optB88-vdW predicts that the (1 1 0) face of cubic Pt2ScY (Fm-3m) (4.8 Å thick film) (remark: doubtful) has a DOS within ~0.2 eV of EF of 0.774 states/eV per atom. WC predicts that the (1 1 0) face of tetragonal Al2RhTa (P4/mmm) (16.5 Å thick film) has a DOS within ~0.2 eV of EF of 0.458 states/eV per atom. r²SCAN gives the (1 1 0) face of tetragonal Ir2FeTi3 (P4/mmm) (6.2 Å thick film) a DOS within ~0.2 eV of EF of 0.699 states/eV per atom, a spin polarization ratio near the Fermi energy of -28.12 % and a largest on-site spin moment of 2.964 Bohr magnetons. DFT-LDA predicts that trigonal Al3Rh2 (P-3m1) has a DOS within ~0.2 eV of EF of 0.573 states/eV per atom. GGA-PBEsol predicts that trigonal Ni2CoFe (P-3m1) has a DOS within ~0.2 eV of EF of 1.053 states/eV per atom, an average band velocity magnitude at EF of 2.918 10⁵ m/s, a spin polarization ratio near the Fermi energy of -61.24 %, a polycrystalline shear modulus in the Voigt-Reuss-Hill approximation of 92.47 GPa, a polycrystalline Young's modulus (Hill) of 242.7 GPa and a single-crystal elastic constant C11 of 340.6 GPa. HSE predicts that the (110) surface of LaScZn2 (P4/mmm) (9.7 Å film) (remark: doubtful) has a DOS within ~0.2 eV of EF of 0.732 states/eV per atom. HSE gives the (1 0 0) face of tetragonal FeZr2Si2 (P4/mbm) (12.3 Å thick film) a DOS within ~0.2 eV of EF of 0.364 states/eV per atom. v2-sregTM predicts that a slab model of the (10-10) surface of Zr2HfC3 (roughly 11 Å in thickness, a {211} face of the cubic parent, outermost carbon substituted with germanium) has a DOS within ~0.2 eV of EF of 0.264 states/eV per atom. HSE gives rhombohedral PdPt2Co (R-3m) a DOS within ~0.2 eV of EF of 0.407 states/eV per atom, a spin polarization ratio near the Fermi energy of -21.88 % and a largest on-site spin moment of 2.329 Bohr magnetons. r2SCAN+D3(BJ) gives the (10-10) face of trigonal WV2 (P-3m1) (3.7 Å thick film) a DOS within ~0.2 eV of EF of 1.173 states/eV per atom. GGA-PBEsol gives the (1 0 1) face of tetragonal Ni3Pt2Fe2 (I4/mmm) (7.8 Å thick film) a DOS within ~0.2 eV of EF of 1.392 states/eV per atom, a spin polarization ratio near the Fermi energy of -62.42 % and a largest on-site spin moment of 2.936 Bohr magnetons. HSE predicts that the (1 0 0) face of tetragonal AuRh2Hf2 (P4/mbm) (11.0 Å thick film) (remark: doubtful) has a DOS within ~0.2 eV of EF of 0.408 states/eV per atom. r²SCAN predicts that the (001) surface of Pd3CuZn (Cmcm) (6.1 Å film) has a DOS within ~0.2 eV of EF of 0.504 states/eV per atom. r²SCAN predicts that the (10-10) face of rhombohedral AuPd2RhSc4 (R-3m) (6.7 Å thick film) has a DOS within ~0.2 eV of EF of 0.692 states/eV per atom. r²SCAN gives the (1 0 0) face of orthorhombic NiCo3SiGe (Pmn21) (5.5 Å thick film) a DOS within ~0.2 eV of EF of 0.514 states/eV per atom, a spin polarization ratio near the Fermi energy of -14.67 % and a largest on-site spin moment of 1.805 Bohr magnetons. PBEsol+SOC predicts that hexagonal InPt2Gd (P63/mmc) has a DOS within ~0.2 eV of EF of 0.541 states/eV per atom, a largest on-site spin moment of 6.774 Bohr magnetons and a largest single-atom μ_orb (magnitude) of 0.031 Bohr magnetons. BEEF-vdW gives a slab model of the (100) surface of Bi2In3Ba2 (approximately 12 Å thick, indexed in the ordered unit cell, with As on the outermost Bi sites) (remark: doubtful) a DOS within ~0.2 eV of EF of 0.406 states/eV per atom. GGA-PBEsol gives tetragonal Pd7Ti (I4/mmm) a DOS within ~0.2 eV of EF of 0.891 states/eV per atom, a polycrystalline shear modulus in the Voigt-Reuss-Hill approximation of 74.70 GPa, a polycrystalline Young's modulus (Hill) of 199.7 GPa, a single-crystal elastic constant C11 of 257.4 GPa, a single-crystal elastic constant C12 of 180.8 GPa and a single-crystal elastic constant C13 of 171.8 GPa. vdW-DF3-opt2 gives tetragonal Pd3Sc2Y (P4/mmm) a DOS within ~0.2 eV of EF of 0.665 states/eV per atom. MGGAC gives AuInBi (P63mc) a DOS within ~0.2 eV of EF of 0.452 states/eV per atom. BLYP gives the (1 1 1) face of cubic Ni6Pd2N (Fm-3m) (8.4 Å thick film) a DOS within ~0.2 eV of EF of 1.425 states/eV per atom. vdW-DF3-opt2 gives the (100) surface of MgPt2Al (I4/mmm) (6.1 Å film) a DOS within ~0.2 eV of EF of 0.419 states/eV per atom. HSE gives the (1 1 0) face of cubic Zn2ZrMg (Fm-3m) (6.9 Å thick film) a DOS within ~0.2 eV of EF of 0.432 states/eV per atom. MGGAC gives the (100) surface of Ta3Al2 (P4/mbm) (10.4 Å film) a DOS within ~0.2 eV of EF of 0.601 states/eV per atom.